non-crystalline GeSe2, one triplet O2 molecule | transition-state theory on rev-vdW-DF2 on r²SCAN+rVV10 geometries (remark: not checked against measurements; a learned potential made the glass; the search can miss sites where the gas takes an electron or reacts; uncertain by an order of magnitude or more; a real film may be far more permeable; in some cells the top is approximate, as no saddle converged) | log10 of the permeability in mol/(m s Pa) (dilute gas, 25 °C, median over 5 cells): -22.5 | log10 of the permeability in mol/(m s Pa) (dilute gas, 200 °C, median over 5 cells): -19.6 | log10 of the permeability in mol/(m s Pa) (dilute gas, 400 °C, median over 5 cells): -18.0
non-crystalline GeO2, one H2O molecule, at one cell's bottleneck, centred 2.43 Å from the nearest atom of the undisturbed glass, closest contact H to O 1.84 Å | transition-state theory on r²SCAN+rVV10 (remark: not checked against measurements; a learned potential made the glass; the gas only turns or shifts at the saddle; a lower path may be missing; uncertain by an order of magnitude or more; a real film may be far more permeable) | log10 of the permeability in mol/(m s Pa) (that cell's, dilute gas, 200 °C): -15.3 | log10 of the permeability in mol/(m s Pa) (that cell's, dilute gas, 400 °C): -15.0
non-crystalline Zr2Al2O7, one Kr atom, at one cell's bottleneck, centred 1.01 Å from the nearest atom of the undisturbed glass, closest contact Kr to O 2.64 Å | transition-state theory on r²SCAN+rVV10 (remark: not checked against measurements; a learned potential made the glass; bonds of the glass change; the gas only turns or shifts at the saddle; the barrier is only a lower bound for its path; a lower path may be missing; uncertain by an order of magnitude or more; a real film may be far more permeable) | log10 of the permeability in mol/(m s Pa) (that cell's, dilute gas, 25 °C): -124.9 | log10 of the permeability in mol/(m s Pa) (that cell's, dilute gas, 200 °C): -84.1 | log10 of the permeability in mol/(m s Pa) (that cell's, dilute gas, 400 °C): -63.4
non-crystalline GeS2, one H2O molecule | transition-state theory on rev-vdW-DF2 on r²SCAN+rVV10 geometries (remark: not checked against measurements; a learned potential made the glass; may hold only below about 10^3 Pa; uncertain by an order of magnitude or more; a real film may be far more permeable; in some cells a lower path may be missing, or what the saddle joins is unconfirmed, or the barrier is only a lower bound for its path, or one of the path's saddles is unconfirmed, so the barrier may be too low, or the top is approximate, as no saddle converged) | log10 of the permeability in mol/(m s Pa) (dilute gas, 25 °C, median over 5 cells): -16.3
amorphous SiOₓ with x = 1.75 (modelled as Si40O70), one NH3 molecule, at one cell's bottleneck, in a ring of 7 Si and 6 O atoms, centred 2.39 Å from the nearest atom of the undisturbed glass, closest contact H to O 2.02 Å | transition-state theory on r²SCAN+rVV10 (remark: not checked against measurements; the glass is a bond-switching model; may hold only below about 10^3 Pa; uncertain by an order of magnitude or more; a real film may be far more permeable) | log10 of the permeability in mol/(m s Pa) (that cell's, dilute gas, 25 °C): -21.7